Computed values

[Fe(NH$_{3}$)$_{4}$(H$_{2}$O)$_{2}$]²⁺ dissolved in water, octahedral coordination, spin multiplicity 5 by B3LYP-D4/C-PCM with no outer waters (remark: a species may have a lower form) -> shortest bond length from Fe to ammonia 2.188 Å, longest bond length from Fe to ammonia 2.211 Å, Fe–O(water) bond distance 2.267 angstrom